AgHgAsTe₃ in Cc / r2SCAN / formation energy per atom: -0.1 eV per atom
NbZrTi₂Si₈ in Amm2 / PW91 (remark: doubtful: it includes the strain energy of another functional's geometry) / formation energy per atom: -0.5 eV per atom
Y₃Sc₂InN₆ in P3m1 / PBE / formation energy per atom: -1.4 eV per atom
NbTa3Si4 in Pmmm / LDA (remark: doubtful: it includes the strain energy of another functional's geometry) / formation energy per atom: -0.3 eV per atom